With BLYP, we obtain for the (11-20) surface of CuPt-ordered GaAlAs2 (space group R3m) (12.0 Å film) a valence band maximum below the vacuum level of 4.82 eV.
Calculations on a (0 0 1)-oriented surface of orthorhombic indium(II) sulfide (film 7.9 angstroms in thickness) with HSE06@PBE yield a valence band maximum below the vacuum level of 5.92 eV.
Calculations on the (10-10) surface of wurtzite CuCl (space group P63mc) (16.6 Å film) with PBEsol yield a valence band maximum below the vacuum level of 5.21 eV.
With PBE+D3(BJ), we obtain for the (11-20) surface of CuPt-ordered InAlP2 (space group R3m) (4.0 Å film) a valence band maximum below the vacuum level of 5.73 eV.
With r2SCAN+D3(BJ), we obtain for the (001) surface of diamond-cubic Ge (space group Fd-3m) (12.8 Å film, hydrogen-capped) a valence band maximum below the vacuum level of 4.72 eV.
Calculations on a (0001)-oriented surface of beta-trigermanium tetranitride (space group P6₃/m) (film 7.7 angstroms in thickness) with LDA yield a valence band maximum below the vacuum level of 6.07 eV.
With LDA, we obtain for a 2D slab of rhombohedral Mo1 Se1 Te1 (space group R3m) (2L) (remark: doubtful) a valence band maximum below the vacuum level of 5.73 eV.
With LDA, we obtain for a sheet of Sb4S3SeTe2 (space group Pm) (3 layers) (remark: doubtful) a valence band maximum below the vacuum level of 4.91 eV.
With PBE+D3(BJ), we obtain for a (0 1 0)-oriented surface of orthorhombic Mg3 O5 Zn2 (space group Immm) (film 6.4 angstroms in thickness) a valence band maximum below the vacuum level of 5.18 eV.
With PBEsol, we obtain for the (110) surface of zinc-blende BP (space group F-43m) (20.8 Å film) a valence band maximum below the vacuum level of 5.47 eV.
Calculations on the (110) surface of orthorhombic tridymite (SiO2) (space group C2221) (4.4 Å film) with PBE yield a valence band maximum below the vacuum level of 8.33 eV. Experiment gives SiO2 (amorphous) an ionisation energy of 9.4 eV.
With PBE, we obtain for a (11-20)-oriented surface of w-indium mononitride (film 7.1 angstroms in thickness) a valence band maximum below the vacuum level of 5.35 eV.
Calculations on a 2D slab of rhombohedral Bi2 Mn1 Te4 (space group R-3m) (2L) with SCAN yield a valence band maximum below the vacuum level of 4.61 eV.
Calculations on a 2D slab of rhombohedral In2 Se1 Te1 (space group R3m) (1 monolayer) with r2SCAN+D4 (remark: doubtful) yield a valence band maximum below the vacuum level of 5.63 eV.
With r2SCANh, we obtain for the (100) surface of In5P3Sb2 (space group I-4m2) (8.7 Å film) a valence band maximum below the vacuum level of 5.11 eV.
Calculations on a sheet of HfPtSSe3 (space group Cm) (4 layers) with LDA (remark: doubtful) yield a valence band maximum below the vacuum level of 5.37 eV.
Calculations on the (10-10) surface of wurtzite GaAs (space group P63mc) (10.4 Å film) with PBEsol yield a valence band maximum below the vacuum level of 4.94 eV. Measurements on GaAs (F-43m) find an ionisation energy of 5.4 eV (clean surface prepared in UHV, approximate).
With PBE+D3(BJ), we obtain for a 2D slab of trigonal Ga2 Se1 Te1 (space group P-3m1) (1 monolayer) (remark: doubtful) a valence band maximum below the vacuum level of 5.44 eV.
With LDA, we obtain for a 2D slab of rhombohedral Sb2 Sn1 Te4 (space group R-3m) (2L) a valence band maximum below the vacuum level of 4.78 eV.
With SCAN, we obtain for a (11-20)-oriented surface of rhombohedral As1 Ga1 In1 P1 (space group R3m) (film 8.3 angstroms in thickness) a valence band maximum below the vacuum level of 5.30 eV.
Calculations on a (1 0 0)-oriented surface of tetragonal Al2 In3 P5 (space group I-4m2) (film 4.0 angstroms in thickness) with r2SCAN yield a valence band maximum below the vacuum level of 5.63 eV.
With PBEsol, we obtain for a (11-20)-oriented surface of trigonal Al2 As3 In1 (space group P3m1) (film 6.2 angstroms in thickness) a valence band maximum below the vacuum level of 5.25 eV.
Calculations on a 2D slab of rhombohedral scandium trichloride (space group R-3) (4L) with LDA yield a valence band maximum below the vacuum level of 8.09 eV.
With PBE, we obtain for a (1 0 0)-oriented surface of orthorhombic Cd1 Mg1 Se2 (space group Pmn2₁) (film 8.5 angstroms in thickness) a valence band maximum below the vacuum level of 6.01 eV.
With r2SCAN+D3(BJ), we obtain for a (0001)-oriented surface of hexagonal diamond elemental tin (7.7 Å film with H-terminated surfaces) a valence band maximum below the vacuum level of 4.81 eV.
With PBEsol, we obtain for the (11-20) surface of ferroelectric LiNbO3 (space group R3c) (7.7 Å film) a valence band maximum below the vacuum level of 7.21 eV.
Calculations on the (11-20) surface of AlB2P2As (space group P3m1) (8.7 Å film) with r2SCAN+D3(BJ) yield a valence band maximum below the vacuum level of 5.33 eV.
Calculations on the (001) surface of rock-salt BaO (space group Fm-3m) (5.5 Å film) with HSE06@PBE yield a valence band maximum below the vacuum level of 4.13 eV. As measured, BaO (Fm-3m) has an ionisation energy of 5 eV (photoemission threshold).
Calculations on a (0 1 0)-oriented surface of orthorhombic Ge1 Si1 (space group Amm2) (9.9 Å film with H-terminated surfaces) with LDA yield a valence band maximum below the vacuum level of 4.59 eV.
With HSE06@PBE, we obtain for a 2D slab of orthorhombic Mg1 O2 Sn1 (space group Aem2) (1 monolayer) a valence band maximum below the vacuum level of 5.76 eV.
With HSE06@PBE, we obtain for a (10-10)-oriented surface of wurtzite cadmium(II) telluride (space group P6₃mc) (film 16.2 angstroms in thickness) a valence band maximum below the vacuum level of 5.72 eV. Experimentally, CdTe (F-43m) has an ionisation energy of 5.8 eV.
With PBEsol+D3(BJ), we obtain for a 2D slab of monoclinic aluminium bromide (space group C2/m) (2L) a valence band maximum below the vacuum level of 6.61 eV.